Simulation summary

Al5W in P6322, #182, V_Al–O_i pair, V_Al(6g)
functional: r2SCAN + defect scattering theory
remark: not checked against measurements; only the initial slope, as a whole at.% may add far less
average residual resistivity per at.% over crystal directions, dilute limit: 19.8 μΩ cm per at.%
dρ_0,a/dc (c → 0): 20.0 μΩ cm per at.%
out-of-plane (c-axis) residual resistivity per at.%, dilute limit: 19.5 μΩ cm per at.%

CoSi2 in Fm-3m, added Sb atom, having taken the site of one Si, which it pushed off
functional: LAK + defect scattering theory
remark: not checked against measurements; less reliable, as a host atom has left its site; probably only metastable against splitting into two defects
Δρ0/c in the dilute limit: 16.3 μΩ cm per at.%

Al2Ti in Cmmm, #65, V_Al–O_i pair, vacancy at the Al 2b Wyckoff site, a axis shorter than b axis
functional: RPBE + defect scattering theory
remark: not checked against measurements
average residual resistivity per at.% over crystal directions, dilute limit: 33.2 μΩ cm per at.%

Al8Mo3 in C2/m, interstitial N next to a vacancy of Al, vacancy on the 4i Al site whose nearest neighbor is Al at 2.65 Å, cell with β = 101°
functional: r2SCAN + defect scattering theory
remark: not checked against measurements; only the initial slope, as a whole at.% may add far less
average residual resistivity per at.% over crystal directions, dilute limit: 1800 μΩ cm per at.%
dρ_0,a/dc (c → 0): 1380 μΩ cm per at.%
specific residual resistivity along the b axis (dilute limit): 2500 μΩ cm per at.%
out-of-plane (c-axis) residual resistivity per at.%, dilute limit: 1580 μΩ cm per at.%